1. Fe2CoNi in Pmmm: LDA (remark: doubtful: it includes the strain energy of another functional's geometry) formation energy 0.03 eV/atom
2. BiF$_5$ (bismuth(V) fluoride) in I4/m, neutral interstitial H, 24-atom supercell, Bi-rich conditions: PET-OMat-S (machine-learned potential) (remark: doubtful: it includes the strain energy of another functional's geometry) formation energy -2.09 eV
3. anatase TiO2 in I41/amd, (110) surface, 6.7 Å film: GGA-PBE electron affinity 4.29 eV [observed: TiO2 (anatase, I41/amd): electron affinity 4.1 eV (conduction band minimum relative to vacuum)]
4. CdZn$_3$Li$_4$As$_4$ in P$\bar{4}$3m: rSCAN calculated band gap 0.79 eV
5. BN in P-6m2, sheet, 1 layer: rev-vdW-DF2 (remark: doubtful) electron effective mass 0.96 m_e
6. CdGeI4 in Pm, sheet, 1 layer: LDA ionization potential 6.11 eV
7. (010) NiPtZr$_2$ surface in Amm2, 10.1 Å slab: GGA-PBEsol density of states within about 0.2 eV of the Fermi level 0.938 states/eV per atom
8. Re$_3$S$_4$Cl in P$\bar{1}$: PET-MAD-S 1.6+D3(BJ) (machine-learned potential) volume 20.3 Å³/atom
9. Al1 Bi2 O6 Sc1 in R3: GGA-PBE calculated widest gap near the Fermi level 2.898 eV, calculated gap between filled and empty levels 2.898 eV
10. (11$\bar{2}$0) Sn$_2$CuAu surface in P$\bar{3}$m1, 4.3 Å slab: GGA-PBE mean distance to the nearest neighbour 2.640 Å, distance between the film's outermost nuclei 2.404 Å, shortest distance between two atoms 2.630 Å
11. CrSeTe in P3m1: GGA-PBEsol magnetic moment 0.78 μB/atom
12. IrWO$_6$ in P4/mmm, neutral W vacancy, 32-atom supercell, elemental reference states: GGA-PBE formation energy 14.30 eV